DFT results

## h-RuScSi (10-10) surface, d_slab = 5.9 Å
HISS+SOC results
remark: doubtful: it includes the strain energy of another functional's geometry
γ_surf: 2.56 J m-2

## CaMgAgGaSe4 (I-4)
PBEsol results
ΔHf: -0.92 eV atom⁻¹

## Sn3Zn4AuSr2 (#115)
r²SCAN+SOC results
near-Fermi-level density of states (DOS, window half-width ≈ 0.4 eV): 0.318 states/eV per atom

## Pt2TiSSe5 (#156), I at the S position, 1-in-4 replacement
MS1 results
near-Fermi-level density of states (DOS, window half-width ≈ 0.4 eV): 0.333 states/eV per atom